First-principles data

Task: estimate the GGA-PBEsol result for In$_{3}$Pt$_{2}$La$_{3}$ in P-62m, No. 189.
Answer: density of states within about 0.4 eV of the Fermi energy 0.646 states/eV per atom

Q: What does PET-MAD-S 1.6 (machine-learned potential) give for the (100) surface of BaMgPF in P4/nmm (8.6 Å film)?
A: The E$_{surf}$ is 0.87 J/m2.

Q: What does HSE give for Ag$_{3}$Ir$_{4}$ in Fmmm, No. 69?
A: The density of states within about 0.4 eV of the Fermi energy is 0.446 states/eV per atom.

Task: estimate the r²SCAN+rVV10 result for YLi$_{2}$RbCl$_{6}$ in R-3, No. 148.
Answer: atomic volume 28.5 Å^3/atom